First-principles data

r2SCAN+rVV10 run on undercoordinated Si atom (two bonds to O, one to Si, one dangling) near the boundary between SiO2 and the (110) surface of Si0.75Ge0.25 strained to a Si substrate, 1.4 Å into the amorphous SiO2 from interface 1, total charge 0, reaction: Si-H + H2O → Si-OH + H2 (remark: one path at one site in one model; not checked against measurements) finished: E_TS − E_IS = 1.65 eV
transition-state theory on rev-vdW-DF2//r2SCAN+rVV10 run on amorphous HfO2 with 6.7 OH per nm², carrying the product of O-H* + RuO4 → O-RuO3(OH)*, H2 adsorbed, 1.19 nm² cell (remark: not checked against measurements; one patch of a glass that a learned potential made) finished: molecular desorption activation energy from the local Arrhenius slope at 250 °C = 0.02 eV, log10 of the rate coefficient for molecular desorption in s⁻¹ at 150 °C = 12.4, log10 of the rate coefficient for molecular desorption in s⁻¹ at 250 °C = 12.4, log10 of the rate coefficient for molecular desorption in s⁻¹ at 350 °C = 12.5, log10 of the rate coefficient for molecular desorption in s⁻¹ at 450 °C = 12.5
LDA run on 5-layer WSe2 with AbA BaB AcA BaB AbA stacking, sites lettered from the bottom, anions in capitals (remark: not checked against measurements; the LDA lacks long-range dispersion) finished: interlayer binding energy E_b per interface = 12.93 meV/Å^2
PBEsol + Boltzmann transport run on auricupride (Cu3Au) (remark: the same calculation in r2SCAN missed its lab check) finished: phonon contribution to the electrical resistivity at 295 K = 3.12 μΩ-cm, phonon contribution to the electrical resistivity at 373 K = 3.99 μΩ-cm, phonon contribution to the electrical resistivity at 673 K = 7.18 μΩ-cm
PBEsol on rescaled r2SCAN geometries run on RuAl in Pm-3m, free-standing 0.42 nm thick (110) film, 2 atomic layers (remark: this method missed its lab check on elements' work functions) finished: work function Φ = 4.63 eV
LAK run on L21 Ni2NbAl (remark: not checked against measurements; the lattice has imaginary phonons at 295 K in one or more functionals) finished: ρ₀λ product (constant mean free path approximation) = 12.6 ×10⁻¹⁶ Ω m²
PW6B95-D3(BJ)//ωB97X-D3(BJ) run on the reactant complex of the gas-phase ligand exchange MoO2I2 + Al(CH3)3 → MoO2(CH3)I + Al(CH3)2I, singlet (remark: not checked against measurements) finished: ΔH_298 with respect to the isolated reactants = -52.5 kJ mol⁻¹
r2SCAN+rVV10 run on hexafluoroacetylacetone (enol) adsorbed on Mo(110), with half a layer of O in threefold hollows (2×1), coverage 0.89 per nm², intact (remark: at best metastable, as a reacted form is lower in r2SCAN+rVV10) finished: shortest interfacial C-Mo bond, adsorbate C to substrate Mo = 2.38 Å, shortest interfacial O-Mo bond, adsorbate O to substrate Mo = 2.13 Å, largest C-O bond length change, adsorbed minus free molecule = 0.148 Å, maximum adsorption-induced C–C bond length change = 0.118 Å, largest O-H bond length change, adsorbed minus free molecule = -0.029 Å
HSE06 on r2SCAN geometries run on a-In–Ga–Zn–O with cation ratio In:Ga:Zn = 3:1:1, O atom (bonded to 1 In, 2 Ga and 1 Zn at 1.89 to 2.21 Å), defect-free, quenched sample 4 (remark: such values missed their lab check; a learned potential made the glass) finished: ¹⁷O quadrupolar coupling constant C_Q = -3.23 MHz
DD-PBE0 on HSE06 geometries run on diamond cubic Si in Fd-3m, C on Si's site next to a vacancy of Si, charge +1, spin 1/2, about C3v symmetry, nucleus: Si with 4 Si at 2.35 to 2.36 Å, 5.55 Å from the atom with the most spin, mean of 3 alike (remark: sensitive to the k-mesh; the isotropic part lacks core polarization) finished: isotropic hyperfine interaction with the ²⁹Si nucleus = -5.86 MHz, b(²⁹Si) (A∥ = a + 2b) = -1.86 MHz
HSE06 on r2SCAN geometries run on ZnS in F-43m, no. 216, (111) CTB, a rotation twin, under 3% compressive strain along the plane's normal, counting the work against that constant stress, repeated every 36 Å (remark: not checked against measurements; a shift away from the gap comes only from the repetition) finished: calculated bandgap narrowing = -0.015 eV, valence band maximum relative to that of the perfect crystal = -0.006 eV, conduction band minimum relative to that of the pristine bulk = 0.010 eV
HSE06 on r2SCAN+rVV10 geometries run on wurtzite Al0.75Sc0.25N with Zr on 12.5% of the cation sites and compensating vacancies on 4.17% of the cation sites, stress-free, one quasi-random Al28Sc12Zr6N48 cell, lowest unconstrained path found for polarization reversal in 48 formula units finished: calculated energy gap (at the transition state) = 3.1 eV
HSE06 ΔSCF run on SiO2 on the polar faces of 4H-SiC, mean line of the regular Si atoms inside the amorphous SiO2 in a stack (remark: one small model of the interface; includes this model's interface dipole) finished: Si 2p CEBE (zero at E_V of 4H-SiC, scale calibrated to one measured line) = 101.73 eV
transition-state theory on r2SCAN+rVV10 run on amorphous SiO2 film surface with an areal OH density of 4.1/nm², (cyclopentadienyl)tris(dimethylamido)hafnium adsorbed on a full inhibitor layer of butyl(dimethylamino)dimethylsilane (bound by SiMe2(nBu)(NMe2) + H* → SiC6H15* + C2H7N; 2.1 per nm²), 1.45 nm² cell (remark: not checked against measurements; one patch of a glass that a learned potential made; the slab has a lower form; with estimated vibrations) finished: molecular desorption activation energy from the local Arrhenius slope at 250 °C = 0.65 eV, log₁₀ of the Arrhenius prefactor for desorption of the intact molecule, in s⁻¹, at 250 °C = 19.1, log10 of the rate coefficient for molecular desorption in s⁻¹ at 150 °C = 11.4, log10 of the rate coefficient for molecular desorption in s⁻¹ at 250 °C = 12.9
rev-vdW-DF2//r2SCAN+rVV10 run on amorphous TiO2 film surface with an areal OH density of 4.1/nm², reaction [C6H6N]* + MoO2Cl2 → Cl* + [C6H6N]MoO2Cl at a full inhibitor layer of aniline (bound by aniline + OH* → C6H6N* + H2O; 2.7 per nm²), less one molecule per cell,, 1.46 nm² cell (remark: not checked against measurements; one patch of a glass that a learned potential made; the separated products may be too high) finished: energy of the separated products relative to the separated reactants = -0.29 eV
GGA-PBEsol run on (Ga, W) co-doped anatase TiO2 (2 Ga_Ti + 1 W_Ti in 16 f.u.), lowest arrangement found, stress-free, space group P-4m2, the ideal anatase cell's axes a ≤ b (remark: the same calculation in r2SCAN+rVV10 missed its lab check) finished: soft-mode frequency ω_s in the a direction = 245 1/cm, soft-mode frequency ω_s in the b direction = 245 1/cm, polar soft-mode frequency ω_SM along c = 324 1/cm, soft-mode fraction of the ionic dielectric tensor component ε_ion,aa = 0.52, b-axis soft-mode contribution normalized to the b-axis ionic dielectric constant = 0.52, fraction of the c-axis ionic permittivity due to the soft mode = 0.60
r2SCAN+rVV10 run on clean Si0.5Ge0.5(001)-2×1, band of the rock of GeH3 bonded to Si (mixed with the motion of the slab's own bonds; 2 modes per cell) at the reacting site after the step GeH4(g) → GeH3* + H* (at the two atoms of one dimer (bare Si and bare Si)), 2.5 nm² cell (remark: the product may have lower forms) finished: intensity-weighted average harmonic wavenumber = 467 1/cm, harmonic wavenumber after deuteration (H → D) = 381 1/cm
transition-state theory on r2SCAN+rVV10 run on bare Ru(0001), reaction Ru(tmm)(CO)3 → Ru(tmm)(CO)2* + CO* (Ru(tmm)(CO)3 = tricarbonyl(trimethylenemethane)ruthenium) at a full inhibitor layer of acetylacetone (enol) (bound by Hacac → C5H7O2* + ½ H2; 2.5 per nm²), less one molecule per cell,, 1.57 nm² cell, gas at 10 Pa (remark: not checked against measurements; from a constrained structure, not a true saddle; the top may be a constrained point on the way into the layer; with estimated vibrations) finished: log10 of the net rate per site in s⁻¹ at 150 °C, ignoring competing reactions = 1.1, log10 of the net rate per site in s⁻¹ at 250 °C, ignoring competing reactions = 0.7, log10 of the net rate per site in s⁻¹ at 350 °C, ignoring competing reactions = 0.5
HSE06 on r2SCAN geometries run on low-density a-InGaZnO4 (ρ = 5.53 g/cm³), H atom (neighbours In at 1.91 Å (which has 5 O), In at 1.96 Å (5 O); nearest O at 2.85 and 2.86 Å) at an O vacancy holding one H (charge +1; as H on metal; the missing O was bonded to 2 In and 1 Zn; nearest metals In at 2.1 Å, In at 2.1 Å, Zn at 2.7 Å, Zn at 3.6 Å and Zn at 3.6 Å) (remark: such values missed their lab check, which had only other elements; a learned potential made the glass) finished: ²H C_Q = 0.061 MHz, electric-field-gradient (EFG) asymmetry η = 0.13
r2SCAN+rVV10 run on Si(001)-2x1:H, neutral As atom on Si's site, 2.36 nm² cell finished: average length of the bonds to the host lattice formed by arsenic in the topmost atomic plane = 2.43 Å, mean As–host bond distance with As in the 2nd atomic layer = 2.44 Å, mean length of the As atom's bonds to the host (in the third atomic layer (between the dimer rows)) = 2.46 Å, mean length of the As atom's bonds to the host (in the third atomic layer (under a dimer row)) = 2.41 Å, mean length of the As atom's bonds to the host (in the fourth atomic layer (between the dimer rows)) = 2.46 Å, mean length of the As atom's bonds to the host (in the fourth atomic layer (under a dimer row)) = 2.41 Å
harmonic transition-state theory on optB88-vdW//rev-vdW-DF2 run on the reaction Mo((CH3)3CN)2(N(CH3)2)* → Mo((CH3)3CN)2* + N(CH3)2* on Si-terminated Mo3Si(110) (remark: the same calculation in rev-vdW-DF2 missed its lab check on barriers) finished: base-10 logarithm of the forward reaction rate constant in s⁻¹ at 200 °C = 7.1, base-10 logarithm of the forward reaction rate constant in s⁻¹ at 300 °C = 8.1, base-10 logarithm of the forward reaction rate constant in s⁻¹ at 400 °C = 8.8, log10 of the reverse rate coefficient in s⁻¹ per surface site at 300 °C, for unit coverages of the reacting species = 2.9
r2SCAN+rVV10 run on clean W(110) surface, reaction SiMe3(OMe) → C4H11OSi* + H* (by C-H scission; SiMe3(OMe) = methoxytrimethylsilane), 1.13 nm² cell (remark: not checked against measurements) finished: ΔE_rxn (separated reactants → adsorbed products, surface annealed) = -2.31 eV
harmonic transition-state theory on optB88-vdW//rev-vdW-DF2 run on bond scission of adsorbed SiI2CH3 that gives CH3* and SiI2* on Si-terminated C54-type TiSi2(111) (remark: the same calculation in rev-vdW-DF2 missed its lab check on barriers) finished: base-10 logarithm of the forward reaction rate constant in s⁻¹ at 200 °C = 2.1, base-10 logarithm of the forward reaction rate constant in s⁻¹ at 300 °C = 4.0, base-10 logarithm of the forward reaction rate constant in s⁻¹ at 400 °C = 5.3, log10 of the reverse rate coefficient in s⁻¹ per surface site at 300 °C, for unit coverages of the reacting species = 7.2
r2SCAN on HSE06 geometries run on GaN, O–vacancy defect pair (O_N–V_Ga), charge -1, spin 1/2, about C1 symmetry, nucleus: Ga with 4 N at 1.92 to 1.96 Å, 1.92 Å from the atom with the most spin (remark: the isotropic part lacks core polarization; in a test radical the isotropic part was over 25% off the all-electron value) finished: ⁶⁹Ga isotropic hyperfine coupling = -100 MHz, b(⁶⁹Ga) (axial hf term, A∥ = a + 2b) = 1.09 MHz
harmonic transition-state theory on r2SCAN+rVV10//rev-vdW-DF2 run on the reaction TiHBr3* + H* → TiBr3* + H2* on Al-terminated Al3Ti(110) (remark: the same calculation in rev-vdW-DF2 missed its lab check on barriers; the saddle is only one stage's, and another may be higher; DFT didn't follow the whole path) finished: 200 °C forward rate constant per site at unit coverages, log10(k/s⁻¹) = 4.0, 300 °C forward rate constant per site at unit coverages, log10(k/s⁻¹) = 5.6, 400 °C forward rate constant per site at unit coverages, log10(k/s⁻¹) = 6.8
rev-vdW-DF2//r2SCAN+rVV10 run on Cu(111) surface with an adatom, reaction Cu(Me2amd)2* → Cu(Me2amd)2(g) (Me2amd = N,N'-dimethylacetamidinate) at the added Cu atom (originally bonded to 3 Cu), 1.37 nm² cell (remark: not checked against measurements) finished: energy required for desorption of the etch product = 3.27 eV
r2SCAN+rVV10 run on wurtzite GaN with Sc on 25% of the cation sites, (0001) film at -2% biaxial strain, one quasi-random Ga36Sc12N48 cell, single domain (remark: this method missed its lab check) finished: effective thin-film piezoelectric coefficient d33,f (substrate-clamped, along the surface normal) = 3.09 pm/V
PBEsol + Boltzmann transport with a constant mean free path run on Zr5ZnSb3 in P63/mcm, r2SCAN structure (remark: not checked against measurements) finished: relative resistivity change in a transverse magnetic field (orbital effect, averaged over three axes, B times mean free path of 100 T nm) = 4.1 %, relative resistivity change in a transverse magnetic field (orbital effect, averaged over three axes, B times mean free path of 1000 T nm) = 67 %, orbital Δρ_∥/ρ_0 averaged over three axes at Bℓ = 100 T·nm = 1.9 %, orbital Δρ_∥/ρ_0 averaged over three axes at Bℓ = 1000 T·nm = 21 %
RPBE//r2SCAN+rVV10 run on initially bare Pt(111), after adsorbing 1.2 O per nm², 0.80 nm² cell (remark: r2SCAN+rVV10 missed its lab check on level shifts; r2SCAN+rVV10's magnetism here may be an artefact) finished: WF = 5.54 eV, work function shift with respect to the unmodified surface = 0.04 eV
ωB97M-V/SMD//B3LYP-D4 run on first intermediate in the aqueous cleavage of the Si-N bond of SiF3-NHSi(OH)3 (a cluster model of silicon nitride) by HF with H3O⁺, 3 further explicit waters, etchant at 1 mol/L, its parts already together, associative path; at this point: adduct finished: Si–N(leaving group) Wiberg bond index = 0.76, IAO atomic charge at the Si centre = 2.01 e, leaving N atom charge (IAO) = -1.22 e
GGA-PBEsol run on 4H-SiC in P63mc, Pd migration by the interstitial mechanism, path: the lowest for long-range travel within one plane, charge 0 (remark: a rival form or path lies close; not checked against measurements) finished: pressure derivative of the migration barrier, dE_m/dP = 2.6 Å³, rate of change of the diffusion barrier with equibiaxial tensile strain in the (001) plane = -33 meV/%, min. dE_m/dε over orientations (uniaxial stress ∥ [100], tensile ε > 0) = -112 meV/%, (∂E_m/∂ε)_max over orientations, uniaxial stress along [100], tension positive = 124 meV/%
GGA-PBEsol run on antipolar orthorhombic (Pbca) ZrO2 with Ce on 12.5% of the cation sites, with the dopants filling adjacent cation planes in turn, normal to the polar phase's c axis, stress-free, Zr28Ce4O64 cell (remark: not checked against measurements) finished: ΔE relative to the polar Pca2_1 phase = -7.5 meV per formula unit